Calculated properties

r2SCAN+rVV10 run on Bi₃InTe₆ (R3m, rhombohedral), (11-20)-oriented surface finished: surface energy = 0.5 J/m²
r2SCAN+rVV10 run on ZnXe₇I₈F₅₆ (C2/m, monoclinic), (100)-oriented surface finished: surface energy = 0.2 J/m²
r²SCAN run on Ba₅Bi₂O₂ (P4/mmm, tetragonal), (102)-oriented surface finished: surface energy = 0.5 J/m²
r²SCAN run on VNi6Ge (P4/mmm), (112) surface finished: surface energy = 2.0 J/m²
r²SCAN run on ordered Mg₀.₂₅Cd₀.₂₅Zn₀.₅O (Pm, monoclinic), (010)-oriented surface finished: surface energy = 1.1 J/m²
r²SCAN run on Bi₂Ru₂O₇ (Fd-3m, cubic), (211)-oriented surface finished: surface energy = 1.0 J/m²
r²SCAN run on HfVGe (I4/mmm, tetragonal), (001)-oriented surface finished: surface energy = 2.0 J/m²
r²SCAN run on CeCu₄Al (Cmmm, orthorhombic), (001)-oriented surface finished: surface energy = 1.5 J/m²
r²SCAN run on WC-type RuB, (11-20)-oriented surface finished: surface energy = 3.1 J/m²
r²SCAN run on SrB4S7 (Pmn21), (101) surface (remark: may be polar) finished: surface energy = 0.5 J/m²
r2SCAN+rVV10 run on CsPbBr3 (Pnma), (011) surface finished: surface energy = 0.3 J/m²
r2SCAN+rVV10 run on Al₄SnBi₂Te (I-42m, tetragonal), (102)-oriented surface finished: surface energy = 0.6 J/m²
r2SCAN+rVV10 run on CuHg2AlSe4 (I-4), (110) surface (remark: perhaps lowered by a distortion) finished: surface energy = 0.6 J/m²
r²SCAN run on Sc6Pd7Ga16 (Fm-3m), (110) surface finished: surface energy = 1.1 J/m²
r²SCAN run on Fe₇Ga (I4/mmm, tetragonal), (001)-oriented surface finished: surface energy = 2.0 J/m²
r²SCAN run on TbNiZn (P-62m, hexagonal), (11-20)-oriented surface, spin polarisation off finished: surface energy = 1.4 J/m²
r²SCAN run on YAlO3 (Pnma), (121) surface finished: surface energy = 1.7 J/m²
r²SCAN run on GaZr6N3 (P21/m), (10-1) surface finished: surface energy = 1.8 J/m²
r²SCAN run on HfGe (Pnma, orthorhombic), (110)-oriented surface finished: surface energy = 1.5 J/m²
r2SCAN+rVV10 run on AuScS₂ (R-3m, rhombohedral), (01-12)-oriented surface finished: surface energy = 0.6 J/m²
r²SCAN run on Cd3TeS2 (Fdd2), (010) surface finished: surface energy = 0.3 J/m²
r²SCAN run on Cu6Al5 (Cmmm), (041) surface finished: surface energy = 1.1 J/m²
r²SCAN run on Cs₃BP₂ (C2/c, monoclinic), (010)-oriented surface finished: surface energy = 0.2 J/m²
r²SCAN run on Mn₄Pt₁₀ZnGe (P2/m, monoclinic), (210)-oriented surface finished: surface energy = 1.6 J/m²